According to HSE06 + spin-orbit coupling, p-type transport in PbSe2 (lead selenide) (Pa-3, #205) has a 900 K Seebeck coefficient when doped to 1e+18 carriers per cubic centimeter of 170 μV K⁻¹, a 900 K Seebeck coefficient when doped to 1e+19 carriers per cubic centimeter of 267 μV K⁻¹ and a 900 K Seebeck coefficient when doped to 1e+20 carriers per cubic centimeter of 141 μV K⁻¹.
At the DFT-r2SCAN level, Zn3BO7P (Cm, #8) shows a single-axis rms displacement u_rms (Zn, 0 K) of 0.044 Å, a single-axis rms displacement u_rms (B, 0 K) of 0.053 Å, a single-axis rms displacement u_rms (P, 0 K) of 0.040 Å and a single-axis rms displacement u_rms (O, 0 K) of 0.058 Å.
According to DFT-r2SCAN, Zn2SnS4 (zinc tin sulfide) (I-42m, #121) (remark: signs depend on the cell's orientation) has a piezoelectric stress coefficient e14 of -0.13 C m⁻² and a piezoelectric stress coefficient e36 of -0.22 C m⁻².
At the DFT-r2SCAN level, Al2C3N6 (R-3c, #167) (at 600 K) shows a 100 × F_cubic/F_harmonic at classical thermal displacements of 19, a percent 4-phonon contribution to τ⁻¹ of heat-carrying phonons of 25 and a Wigner coherence term as a percentage of total κL of 16.